| Formula | System | Theory | Remark | Result |
|---|---|---|---|---|
| clean W(110) surface | methoxo(methyl)bis(methylcyclopentadienyl)hafnium adsorbed on a full inhibitor layer of ethanol (bound by EtOH → C2H5O* + ½ H2; 6.7 per nm²), less one molecule per cell,, 1.48 nm² periodic slab model | transition-state theory on optB88-vdW//r2SCAN+rVV10 | not checked against measurements; the reference layer relaxed to a lower form; with estimated vibrations | Arrhenius activation energy for molecular desorption (250 °C) 0.73 eV; log10 of the rate constant for non-dissociative desorption in s⁻¹ at 150 °C 10.0; log10 of the rate constant for non-dissociative desorption in s⁻¹ at 250 °C 11.7; log10 of the rate constant for non-dissociative desorption in s⁻¹ at 350 °C 12.8 |
| OH-terminated α-cristobalite SiO2(101) (single silanols, 4.9 OH/nm²) | (dimethylamino)trimethylsilane adsorbed, 1.63 nm² periodic slab model | transition-state theory on r2SCAN+rVV10 | not checked against measurements | Arrhenius activation energy for molecular desorption (250 °C) 0.93 eV; log10(ν_des / s⁻¹) for desorption of the intact molecule at 250 °C 18.1; log10 of the rate constant for non-dissociative desorption in s⁻¹ at 150 °C 6.9; log10 of the rate constant for non-dissociative desorption in s⁻¹ at 250 °C 9.1; log10 of the rate constant for non-dissociative desorption in s⁻¹ at 350 °C 10.5; log10 of the rate constant for non-dissociative desorption in s⁻¹ at 450 °C 11.5 |
| NH2/NH-terminated amorphous Si3N4 (4.3 NH2/nm², 4.3 NH/nm²) | chlorotrimethylsilane adsorbed, 1.16 nm² periodic slab model | transition-state theory on r2SCAN+rVV10 | not checked against measurements; one patch of a glass that a learned potential made; the slab has a lower form | Arrhenius activation energy for molecular desorption (250 °C) 0.44 eV; log10(ν_des / s⁻¹) for desorption of the intact molecule at 250 °C 16.1; log10 of the rate constant for non-dissociative desorption in s⁻¹ at 150 °C 10.8; log10 of the rate constant for non-dissociative desorption in s⁻¹ at 250 °C 11.8; log10 of the rate constant for non-dissociative desorption in s⁻¹ at 350 °C 12.5; log10 of the rate constant for non-dissociative desorption in s⁻¹ at 450 °C 12.9 |
| clean (100)-oriented TiN surface | tricarbonyl(trimethylenemethane)ruthenium adsorbed on a full inhibitor layer of bis(dimethylamino)dimethylsilane (bound by SiMe2(NMe2)2 → SiC4H12N* + C2H6N*; 1.1 per nm²), less one molecule per cell,, 1.78 nm² periodic slab model | transition-state theory on optB88-vdW//r2SCAN+rVV10 | not checked against measurements; its electronic state is in doubt; the adsorbed precursor has a lower state, perhaps behind a barrier; with estimated vibrations | Arrhenius activation energy for molecular desorption (250 °C) 0.97 eV; log10 of the rate constant for non-dissociative desorption in s⁻¹ at 150 °C 8.2; log10 of the rate constant for non-dissociative desorption in s⁻¹ at 250 °C 10.4; log10 of the rate constant for non-dissociative desorption in s⁻¹ at 350 °C 11.8 |
| clean Ru(0001) surface | TiCl4 adsorbed on a full inhibitor layer of butanethiol (bound by BuSH → C4H9S* + ½ H2; 5.7 per nm²), less one molecule per cell,, 1.57 nm² periodic slab model | transition-state theory on rev-vdW-DF2//r2SCAN+rVV10 | not checked against measurements; each molecule is taken to wait as the bound ion; it binds more strongly between the inhibitors; the adsorbed precursor is ionized, so this holds only at about one per cell; with estimated vibrations | Arrhenius activation energy for molecular desorption (250 °C) 0.73 eV; log10 of the rate constant for non-dissociative desorption in s⁻¹ at 150 °C 7.5; log10 of the rate constant for non-dissociative desorption in s⁻¹ at 250 °C 9.2; log10 of the rate constant for non-dissociative desorption in s⁻¹ at 350 °C 10.3 |